First-principles data

formula & space group & case & theory & result \\
\hline
α-copper(II) orthovanadate & - & temperature: 300 & DFT (PBEsol) & τ$_{4ph}$⁻¹/τ$_{tot}$⁻¹ of heat-carrying modes (300 K, BTE, PBEsol) 25.5 %; MFP above which phonons contribute half of κ$_{L}$ at room temperature from the Boltzmann transport equation with PBEsol 3.7 nm \\
orthorhombic Cu$_{10}$LaBa & Pmmm, #47 & - & DFT (r2SCAN) & magnetic moment per atom 0.00 μB/atom \\
Ca4MgPb3 & I4/mcm & - & Ziman's formula (on r2SCAN's electron-phonon coupling, with PBEsol's spin-orbit correction) & r2SCAN phonon-limited temperature coefficient of resistivity α at room temperature with any correction for spin-orbit coupling 0.348 % per K \\
tetragonal Bi$_{2}$GaIn & I$\bar{4}$2d, #122 & - & r2SCAN+rVV10 & calculated band gap 0.00 eV \\